Computed values

Q: What does PBEsol give for NbP (Fm-3m)?
A: The density of electronic states g(E) within roughly 0.2 eV on either side of the Fermi level is 0.707 states/eV per atom.

Q: What does PBE give for TaVMoC2 (R3m)?
A: The density of electronic states g(E) within roughly 0.2 eV on either side of the Fermi level is 0.657 states/eV per atom, the free-carrier plasma energy averaged over all directions is 5.471 eV, the ωp (basal plane) is 5.214 eV, the c-axis Drude plasma frequency is 5.951 eV, the ρ × λ (directional average) is 7.901 10⁻¹⁶ Ω m² and the ρλ figure of merit for basal-plane transport is 8.343 10⁻¹⁶ Ω m².

Task: estimate the r²SCAN result for C1 Si2 (No. 156).
Answer: density of electronic states g(E) within roughly 0.2 eV on either side of the Fermi level 0.167 states/eV per atom

Task: estimate the LDA result for Co4 Ge1 Ti1 (No. 187).
Answer: density of electronic states g(E) within roughly 0.2 eV on either side of the Fermi level 1.040 states/eV per atom

Task: estimate the r²SCAN result for Ag1 Au1 Pd1 Sn1 (No. 166) (at 5 GPa).
Answer: density of electronic states g(E) within roughly 0.2 eV on either side of the Fermi level 0.318 states/eV per atom

Task: estimate the LDA result for Ge1 Hf2 Si1 (No. 47) (on the lattice of Ti2SiGe).
Answer: density of electronic states g(E) within roughly 0.2 eV on either side of the Fermi level 0.328 states/eV per atom

Q: What does PBE give for Al1 In1 O3 (No. 221)?
A: The density of electronic states g(E) within roughly 0.2 eV on either side of the Fermi level is 0.224 states/eV per atom.

Q: What does PBEsol give for Cr1 Hf2 N5 Nb2 (No. 139)?
A: The density of electronic states g(E) within roughly 0.2 eV on either side of the Fermi level is 0.441 states/eV per atom, the spin polarization around the Fermi energy is 13.87 % and the maximum local spin moment is 2.443 μ_B.